Ca3RuO6 (R-3, no. 148), neutral interstitial Cu atom, 40-atom supercell by r2SCAN -> max. displacement of host atoms 0.397 Å
BaAgI3 (C2/m, no. 12), neutral vacant I site (next to 2 Ag), 30-atom supercell by PBEsol -> max. displacement of host atoms 1.628 Å